With r²SCAN, we obtain for Nd2NiCoO6 (space group P21/c, no. 14) (remark: 4f moments left out) a maximum atomic magnetic moment μ_max of 1.46 μB, a μ0M of 0.31 T and an energy gain of the FM state over the most stable alternative spin configuration of 38 meV per magnetic atom.

With r²SCAN, we obtain for the (001) face of Ni3RhGe2 (space group Pmc21, no. 26) (without spin polarization) a surface formation energy of 1.79 J/m².

Calculations on the (100) face of Tl2PbZrS4 (space group C2/c, no. 15) with r²SCAN yield a surface formation energy of 0.18 J/m².

With r²SCAN, we obtain for Bi15PdV16O64 (space group Imm2, no. 44) (remark: the magnetic order is undecided) a maximum atomic magnetic moment μ_max of 0.54 μB and a μ0M of 0.01 T.

Calculations on the (332) face of Hf3Zr6O (space group Cmc21, no. 36) with r²SCAN yield a surface formation energy of 1.97 J/m².

Calculations on the (100) surface of Ti4N5 (space group I4/m) with GGA-PBEsol yield a work function of 4.43 eV.

With HSE06, we obtain for Rb2Pd3S4 (space group Fddd, no. 70) a theoretical minimum direct band gap of 2.41 eV and a bandgap calculated with spin–orbit coupling (SOC) of 2.29 eV.

Calculations on Na3AgS2 (space group Ibam) with r²SCAN yield a formation energy of -1.03 eV per atom.

Calculations on AlNbO4 (space group I41md, no. 109) with r²SCAN yield a shear elastic modulus of 118 GPa and a Young's modulus of 302 GPa.

With r2SCAN+rVV10, we obtain for Ag2BeSiTe4 (space group I-4, no. 82) a ρ of 5.72 g/cm³, an energy above the lowest-energy combination of other phases of 4 meV per atom and an E_coh of 3.29 eV per atom.

With an optimally tuned hybrid with spin-orbit coupling, we obtain for SbO(PO4) (space group C2/c, no. 15) a theoretical bandgap energy of 6.15 eV.

Calculations on β-PtO2 (space group Pnnm) with r²SCAN yield a formation energy of -0.63 eV per atom. Experiment gives PtO2 (phase not stated) a formation enthalpy of -0.4605 eV/atom.